[r2SCAN meta-GGA] Mg13Cd4Al12 (space group I-43m), (310) surface: γ_surf = 0.76 J/m^2